| compound | space group | case | method | result |
|---|---|---|---|---|
| Be2LaScO5 | Cc, #9 | - | revTPSS | directionally averaged hole effective mass (harmonic mean) 1.216 m_e |
| HfZr2N3 | Immm | (001) surface, 4.8 Å film | DFT (PBEsol) | WF 3.19 eV |